Hf$_{4}$NiPd$_{7}$Sn$_{4}$ (space group P-43m) by MACE-MPA-0 (machine-learned potential) → ΔH$_{f}$ -0.67 eV atom⁻¹
Ba$_{2}$IrZnSe$_{6}$ (space group Fm-3m) by SCAN+rVV10 → V/N 25.2 Å³ per atom
ordered Ca$_{0.5}$Ba$_{0.5}$PTe$_{1.5}$Se$_{1.5}$ (space group P1) by r²SCAN+D3(BJ) → V/N 30.4 Å³ per atom
LaGa2 (space group P6/mmm) by HSE06 → softest optical mode frequency at q = 0 (negative if unstable) 62.73 cm-1
ScRh2Ga4 (space group R-3m) by r²SCAN → V/N 15.9 Å³ per atom
Sn$_{2}$GeSe$_{6}$, isolated sheet, in-plane ε$_{xx}$ = ε$_{yy}$ = +0.5% by PBEsol+D3(BJ) → energy difference ΔE with respect to the unstrained lattice 0.508 meV atom⁻¹, mean normal membrane stress (tension positive) 0.450 N/m
PtCo4 (space group I4/m) by PBEsol → V/N 11.4 Å³ per atom
Tl$_{2}$O (thallous oxide) (space group R-3m), uniaxial strain ε = +1.5% along [11-20] by r²SCAN+D3(BJ) → c lattice constant 38.18 Å, density 10.23 g/cm^3, mean nearest-neighbour distance 2.520 Å, shortest Tl–X distance (X in the first shell) 2.520 Å, longest Tl bond length in the first coordination shell 2.548 Å, mean transverse normal strain -0.526 % [measured: unstrained Tl2O (rhombohedral, R-3m): density 10.36 g/cm³; unstrained Tl2O (trigonal, R-3m): a = 3.516, c = 37.67 Å]
rhombohedral barium bismuth oxide, [0001]–[11-20] shear strain: +1.2% by PBEsol (remark: doubtful: the cells may differ in a second way, such as a distortion that only some of them made, so their differences needn't come from the stated change) → energy difference ΔE with respect to the unstrained lattice -0.881 meV atom⁻¹
RhPtAgAl (space group F-43m), at 5 GPa by r²SCAN+SOC → near-Fermi-level density of states (DOS, window half-width ≈ 0.2 eV) 0.576 states/eV per atom, average Fermi velocity 4.260 10⁵ m/s
Rb2KCu3Bi2 (space group R-3m) by MACE-MPA-0 (machine-learned potential) (remark: without LO-TO splitting) → highest phonon wavenumber at q = 0 (without LO–TO splitting) 197 cm-1
Pd$_{6}$Mg$_{2}$B (space group Fm-3m) by MACE-MPA-0 (machine-learned potential) → B$_{0}$ 128 GPa
HfZrVTe$_{6}$ (space group Cm), ferromagnetic (010) planes stacked antiferromagnetically by rVV10 → V/N 29.9 Å³ per atom
KFeP (space group P4/nmm), 1.5 GPa by HSE06 → computed VBM–CBM gap 0.00 eV
CaCuBi (space group Pnma) by SOGGA → ΔH$_{f}$ -0.47 eV atom⁻¹
RbYIn$_{2}$I$_{6}$ (space group R3) by HSE06 → V/N 49.4 Å³ per atom
HfIn$_{2}$F$_{8}$ (space group C2/m) by GW (G0W0 from r²SCAN) → computed VBM–CBM gap 6.32 eV
MnCo$_{2}$Tl$_{3}$ (space group P4/mmm) by PBEsol+SOC → near-Fermi-level density of states (DOS, window half-width ≈ 0.2 eV) 0.929 states/eV per atom, maximum atom-resolved spin moment 3.384 μ_B, maximum absolute site-resolved orbital moment m$_{orb}$ 0.074 μ_B
L12 PtNi$_{3}$ (space group Pm-3m), biaxially strained by -1% in the (111) plane by PBEsol → near-Fermi-level density of states (DOS, window half-width ≈ 0.2 eV) 1.621 states/eV per atom, average Fermi velocity 2.535 10⁵ m/s, spin polarization near E$_{F}$ -59.49 %, maximum atom-resolved spin moment 0.667 μ_B, MAE per atom (> 0 for easy axis) -0.040 meV atom⁻¹, MAE density (easy axis if positive) -0.550 MJ/m³
ordered In$_{0.25}$Ga$_{0.75}$Sb$_{0.25}$As$_{0.75}$ (space group P1), same cell size and shape as InAl$_{3}$SbAs$_{3}$ by r²SCAN → elastic-constant Debye temperature T$_{D}$ 295.4 K
SrPbHf$_{2}$O$_{6}$ (space group Pmma), Pmma atomic arrangement with 67% mixed pairs by PBEsol (remark: doubtful) → onset of the high-absorption region (α ≥ 10/μm) 4.099 eV
C4H5BrClN3 (space group P-1), at 0.5 GPa by r²SCAN+rVV10 → computed VBM–CBM gap 2.50 eV
MnPd$_{4}$Ag (space group P-1) by r²SCAN → V/N 15.3 Å³ per atom
B2 TiRu (space group Pm-3m) by PBEsol → near-Fermi-level density of states (DOS, window half-width ≈ 0.2 eV) 0.253 states/eV per atom, average Fermi velocity 7.347 10⁵ m/s, Hill shear modulus 116.6 GPa, Young's modulus E in the Hill approximation 300.1 GPa, c$_{11}$ 449.9 GPa, c$_{12}$ 126.3 GPa
K2IrCl2Br4 (space group I4/mmm, #139) by r²SCAN+SOC → near-Fermi-level density of states (DOS, window half-width ≈ 0.2 eV) 0.231 states/eV per atom, maximum atom-resolved spin moment 0.344 μ_B, maximum absolute site-resolved orbital moment m$_{orb}$ 0.413 μ_B
Pu4BiAs3 (space group Pm-3m) by PET-OMat-S (machine-learned potential) → V/N 27.2 Å³ per atom
RuI$_{3}$ (ruthenium triiodide) (space group P-31m) by PBEsol+DMFT → computed VBM–CBM gap 0.00 eV
Li$_{2}$MgSnS$_{4}$ (space group I-4) by HSE06 → computed minimum direct band gap 3.712 eV
Ag2HgGeS4 (space group I-42m) by PET-OMAD-S+D3(BJ) (machine-learned potential) (remark: without LO-TO splitting) → highest phonon wavenumber at q = 0 (without LO–TO splitting) 377 cm-1
Hg2MgSTe2 (space group I-4m2), -0.5% biaxial strain in the (110) plane by HSE06 → computed VBM–CBM gap 0.98 eV
NbWTe4, sheet by LDA → WF 5.26 eV
B1 calcia, uniaxial strain ε = -2.4% along [110] by HSE06 → density 3.419 g/cm^3, mean nearest-neighbour distance 2.377 Å, shortest Ca–X distance (X in the first shell) 2.377 Å, longest Ca bond length in the first coordination shell 2.411 Å, mean transverse normal strain 0.526 % [measured: unstrained CaO (Fm-3m): density 3.32 g/cm³ (293 K, approximate)]